Q: What does BEEF-vdW give for the Ga_Si defect in Zr3C2Si [P63/mmc] (1 out of 8)?
A: The electronic density of states near the Fermi level (within about 0.4 eV) is 0.285 states/eV per atom.

Q: What does DFT (PBEsol) give for the La_i× defect in La6Ge2Te3S [P-1] (supercell of 36 atoms)?
A: The electronic density of states near the Fermi level (within about 0.4 eV) is 0.467 states/eV per atom.

Q: What does r2SCAN+rVV10 give for the Hf_Mn defect in D019 Mn3Ga [P63/mmc] (1 out of 18) (remark: not the ground state)?
A: The electronic density of states near the Fermi level (within about 0.4 eV) is 0.793 states/eV per atom, the spin polarization around the Fermi energy is -45.31 %, the net magnetic moment of the simulation cell (spin only) is 55.95 μB and the maximum site-projected spin moment is 3.610 μB.

Q: What does DFT (PBEsol) give for the V_Ge× defect (site 3 of 3) in Sn2Si6C5Ge3 [Pm] (supercell of 32 atoms)?
A: The electronic density of states near the Fermi level (within about 0.4 eV) is 0.169 states/eV per atom.

Q: What does DFT (r2SCAN) give for the V_Y× defect in Y2TaNbSi2 [P-4m2] (supercell of 24 atoms)?
A: The electronic density of states near the Fermi level (within about 0.4 eV) is 0.590 states/eV per atom.

Q: What does DFT (PBEsol) give for TiIrGe [P-6m2]?
A: The electronic density of states near the Fermi level (within about 0.4 eV) is 0.631 states/eV per atom.

Task: estimate the SOGGA result for CaAu2Si2 [I4/mmm].
Answer: electronic density of states near the Fermi level (within about 0.4 eV) 0.289 states/eV per atom

Task: estimate the hybrid DFT (HSE06) result for the Ge_Sn defect in Mg3RuPd2Sn3 [P-62m] (1 out of 9).
Answer: electronic density of states near the Fermi level (within about 0.4 eV) 0.331 states/eV per atom

Q: What does DFT (PBEsol) give for MnZnFe4O8 [F-43m]?
A: The electronic density of states near the Fermi level (within about 0.4 eV) is 0.678 states/eV per atom, the spin polarization around the Fermi energy is -86.65 % and the maximum site-projected spin moment is 3.609 μB.

Q: What does hybrid DFT (HSE06) give for the V_S× defect (next to 3 Li, 2 Mn and 1 Sc) in Li2ScMnS4 [P2/m] (supercell of 32 atoms)?
A: The electronic density of states near the Fermi level (within about 0.4 eV) is 0.031 states/eV per atom, the spin polarization around the Fermi energy is 99.99 %, the net magnetic moment of the simulation cell (spin only) is 18 μB and the maximum site-projected spin moment is 4.513 μB.

Q: What does DFT (r2SCAN) give for Ti2CN [P-1]?
A: The electronic density of states near the Fermi level (within about 0.4 eV) is 0.308 states/eV per atom.

Q: What does HSE12s give for the Mn_Ru defect in TaRuCu [I4mm] (1 out of 9)?
A: The electronic density of states near the Fermi level (within about 0.4 eV) is 0.138 states/eV per atom.